DFT results

O8 Pb1 Si2 Sn1 [Cmmm, orthorhombic] was studied in SCAN, where its hole effective mass mh* harmonically averaged over directions equals 1.469 mₑ. Within DFT (PBEsol), the magnesium indium aluminum telluride MgInAlTe4 [I-4, tetragonal] is found to have a hole effective mass mh* harmonically averaged over directions of 0.278 mₑ, a Hill shear modulus of 14.88 GPa, a VRH Young's modulus of 37.75 GPa, a C11 of 38.35 GPa and a C12 of 20.75 GPa. C1 Hf2 N4 [P-3m1, trigonal] was studied in HLE17, where its hole effective mass mh* harmonically averaged over directions equals 1.546 mₑ. barium aluminum tantalate [Fm-3m, cubic] was studied in AM05 (remark: doubtful), where its hole effective mass mh* harmonically averaged over directions equals 1.199 mₑ. the gallium indium aluminum nitride Ga2In2AlN5 [R-3m, rhombohedral] was studied in DFT-LDA, where its hole effective mass mh* harmonically averaged over directions equals 0.660 mₑ. the scandium silver selenide ScAgSe2 [P2/m, monoclinic] was studied in TASK, where its hole effective mass mh* harmonically averaged over directions equals 0.357 mₑ. the potassium strontium osmium oxide K2SrOsO6 [Fm-3m, cubic] was studied in MN15-L (remark: doubtful), where its hole effective mass mh* harmonically averaged over directions equals 2.699 mₑ. Within DFT (PBEsol), the barium gallium tantalum oxide Ba2GaTaO6 [Fm-3m, cubic] (remark: doubtful) is found to have a hole effective mass mh* harmonically averaged over directions of 1.267 mₑ.